When NiAu3 [Pm-3m] (at the lattice parameters of Pt3Ni) is calculated with PBE (remark: doubtful), the net magnetic moment is 0.00 μB per atom.
We ran LDA (VWN) on Ni2PtPd [Cmmm] and found that its net magnetic moment is 0.43 μB per atom.